Computed values

| Crystal | Space group | Case | Theory | Remark | Result |
|---|---|---|---|---|---|
| IrCuSn4 | P4/mmm | - | r2SCAN | - | volume per atom 22 Å³ per atom |
| Cs2H2FCl3 | Fmm2 | -2.4% uniaxial strain along [100] | r2SCAN | - | theoretical E_gap 5.6 eV |
| AlYSc2N4 | P3m1, #156 | - | SevenNet-l3i5 (machine-learned potential) | - | bulk modulus K 120 GPa |
| Al2Mo | Cmmm, #65 | - | PBEsol | without LO-TO splitting | top zone-centre optical mode 412 cm-1 |